| Crystal | Case | Method | Remark | Result |
|---|---|---|---|---|
| amorphous indium gallium zinc oxide with an atomic ratio of In:Ga:Zn = 2:1:1 | In atom (with a share of the trapped electrons; neighbours O at 2.11, 2.12 and 2.21 Å; nearest metal Zn at 2.66 Å; 4.05 Å from the defect) at interstitial H (charge -1; as a hydroxyl; nearest metals Zn at 2.5 Å, Zn at 2.6 Å, In at 2.6 Å, In at 2.8 Å and Ga at 2.8 Å) | HSE06 on r2SCAN geometries | such values missed their lab check, which had only other elements; a learned potential made the glass; metals trap two of the electrons, and in HSE06 such forms are almost never as stable as charge +1; includes a lasting rearrangement of the glass; the sign means little, as η is near 1 | quadrupole coupling C_Q of ¹¹⁵In 333 MHz; field-gradient asymmetry η 0.93 |
| a-InGaZnO4 model prepared by cooling at 3 K/ps | In atom (bonded to 6 O; 3.40 Å from the defect) at an O vacancy holding one H (charge +1; as H on metal; the missing O was bonded to 2 Ga and 1 Zn; nearest metals Ga at 1.8 Å, Ga at 2.0 Å, Zn at 2.7 Å, Zn at 2.9 Å and Zn at 3.2 Å) | HSE06 on r2SCAN geometries | such values missed their lab check, which had only other elements; a learned potential made the glass | quadrupole coupling C_Q of ¹¹⁵In -143 MHz |
| amorphous In-Zn oxide (In:Zn = 2:1) | In atom (bonded to 5 O; 3.84 Å from the defect) at interstitial H (charge -1; as H on metal; nearest metals In at 1.9 Å, In at 2.1 Å, In at 3.6 Å, In at 3.7 Å and In at 3.8 Å) | LAK on r2SCAN geometries | such values missed their lab check, which had only other elements; a learned potential made the glass; usually not the lowest form at this charge | quadrupole coupling C_Q of ¹¹⁵In 248 MHz |
| amorphous In-Ga-Zn oxide (In:Ga:Zn = 1:3:2) | In atom (bonded to 5 O at 2.07 to 2.19 Å), defect-free, quenched sample 1 | r²SCAN | such values missed their lab check, which had only other elements; a learned potential made the glass; the sign means little, as η is near 1 | quadrupole coupling C_Q of ¹¹⁵In 218 MHz; field-gradient asymmetry η 0.99 |
| amorphous In-Ga-Zn oxide (In:Ga:Zn = 1:3:6) | In atom (bonded to 5 O; 2.54 Å from the defect) at interstitial H (charge +1; as a hydroxyl; nearest metals Zn at 2.5 Å, In at 2.5 Å, Zn at 2.8 Å, In at 2.8 Å and Zn at 2.8 Å) | HSE06 on r2SCAN geometries | such values missed their lab check, which had only other elements; a learned potential made the glass | quadrupole coupling C_Q of ¹¹⁵In 248 MHz |
| amorphous indium gallium zinc oxide with an atomic ratio of In:Ga:Zn = 10:1:1 | In atom (bonded to 5 O at 2.05 to 2.33 Å), defect-free, quenched sample 2 | HSE06 on r2SCAN geometries | such values missed their lab check, which had only other elements; a learned potential made the glass | quadrupole coupling C_Q of ¹¹⁵In -169 MHz |
| amorphous In-Ga oxide (In:Ga = 2:1) | In atom (bonded to 6 O; 3.53 Å from the defect) at an O vacancy holding two H (charge +2; as one H on metal and a hydroxyl; the missing O was bonded to 4 In; nearest metals In at 2.1 Å, In at 2.2 Å, In at 2.3 Å, In at 2.6 Å and In at 3.6 Å) | r²SCAN | such values missed their lab check, which had only other elements; a learned potential made the glass | quadrupole coupling C_Q of ¹¹⁵In -129 MHz; field-gradient asymmetry η 0.34 |
| amorphous In2O3 | In atom (bonded to 5 O; 2.59 Å from the defect) at interstitial H (charge +1; as a hydroxyl; nearest metals In at 2.6 Å, In at 2.6 Å, In at 2.6 Å, In at 3.1 Å and In at 3.5 Å) | HSE06 on r2SCAN geometries | such values missed their lab check, which had only other elements; a learned potential made the glass | quadrupole coupling C_Q of ¹¹⁵In 185 MHz |
| amorphous In-Ga-O with In:Ga = 3:1 | In atom (neighbours O at 2.12, 2.15, 2.15, 2.27 and 2.38 Å; H at 1.80 Å; nearest metal In at 3.30 Å; 1.8 Å from the defect) at interstitial H (charge -1; as H on metal; nearest metals In at 1.8 Å, In at 1.9 Å, Ga at 2.8 Å, Ga at 3.2 Å and In at 3.5 Å) | r²SCAN | such values missed their lab check, which had only other elements; a learned potential made the glass; usually not the lowest form at this charge | quadrupole coupling C_Q of ¹¹⁵In -188 MHz; field-gradient asymmetry η 0.85 |
| amorphous indium gallium zinc oxide with an atomic ratio of In:Ga:Zn = 3:1:1 | In atom (bonded to 6 O; 3.90 Å from the defect) at interstitial H (charge +1; as a hydroxyl; nearest metals In at 2.5 Å, Ga at 2.6 Å, In at 2.7 Å, In at 2.7 Å and In at 2.8 Å) | LAK on r2SCAN geometries | such values missed their lab check, which had only other elements; a learned potential made the glass | quadrupole coupling C_Q of ¹¹⁵In 180 MHz |
| amorphous In-Ga-O with In:Ga = 1:1 | In atom (bonded to 5 O; 3.49 Å from the defect) at an O vacancy (charge 0; the missing O was bonded to 1 In and 2 Ga; nearest metals Ga at 1.5 Å, Ga at 1.6 Å, In at 2.3 Å, In at 3.5 Å and Ga at 3.6 Å) | r²SCAN | such values missed their lab check, which had only other elements; a learned potential made the glass; includes a lasting rearrangement of the glass | quadrupole coupling C_Q of ¹¹⁵In -339 MHz; field-gradient asymmetry η 0.87 |
| amorphous indium gallium zinc oxide with an atomic ratio of In:Ga:Zn = 3:1:2 | In atom (bonded to 5 O and 1 H; to 5 O without the defect; 1.90 Å from the defect) at an O vacancy holding two H (charge 0; as two H on metals; the missing O was bonded to 1 In, 1 Ga and 2 Zn; nearest metals Zn at 1.9 Å, Ga at 1.9 Å, Zn at 2.2 Å, In at 2.8 Å and Ga at 3.4 Å) | LAK on r2SCAN geometries | such values missed their lab check, which had only other elements; a learned potential made the glass; the sign means little, as η is near 1 | quadrupole coupling C_Q of ¹¹⁵In 176 MHz |